Within optB88-vdW//rev-vdW-DF2, *BHCl → *BCl + *H over Ru(0001) (remark: not checked against measurements) is found to have a ΔE_rxn (species adsorbed separately) of -0.26 eV. The reaction N-H* + ZrCp(NMe2)3 → N-Zr(NMe2)3* + CpH (ZrCp(NMe2)3 = (cyclopentadienyl)tris(dimethylamido)zirconium) on amorphous Si3N4 with 4.3 NH2 and 4.3 NH per nm² (1.16 nm² cell) was studied in r2SCAN+rVV10 (remark: not checked against measurements; includes a surface proton's move; its edge-sharing tetrahedra may be unusually reactive; one patch of a glass that a learned potential made; the slab has a lower form), where its energy change of reaction from isolated reactants to adsorbed products equals -0.63 eV, its E(separated products) − E(separated reactants) equals -0.12 eV and its gaseous product desorption energy equals 0.51 eV.